{"compound": "VCo2B4", "space_group": "P42/mmc", "method": "r2SCAN", "formation energy [eV/atom]": -0.5}
{"compound": "alpha-PdCl2", "method": "optB86b-vdW", "formation energy [eV/atom]": -0.6, "experiment": "formation enthalpy = -163 kJ/mol (orthorhombic)"}
{"compound": "PbGeF6", "space_group": "P-1", "method": "r2SCAN", "formation energy [eV/atom]": -2.7}
{"compound": "KBSe3", "space_group": "Cc", "method": "PBEsol", "formation energy [eV/atom]": -0.5}
{"compound": "LiMn2TaO6", "space_group": "P312", "method": "r2SCAN", "formation energy [eV/atom]": -2.5}
{"compound": "Na2PdBr6", "space_group": "I4/m", "method": "r²SCAN+rVV10", "formation energy [eV/atom]": -0.9}
{"compound": "FeRe2O8", "space_group": "Pmn21", "method": "r²SCAN+U", "formation energy [eV/atom]": -1.8}
{"compound": "CsMnN2", "space_group": "Fd-3m", "method": "r²SCAN+rVV10", "formation energy [eV/atom]": -0.4}